Simulation summary

compound & space group & system & method & remark & result \\
\hline
Y3Pd2Mg & P4/mmm & - & optB86b-vdW & doubtful: it includes the strain energy of another functional's geometry & formation energy -0.6 eV/atom \\
Ru2Co3Si10 & R-3m & at 5 GPa & AM05 & - & volume 13 Å³/atom \\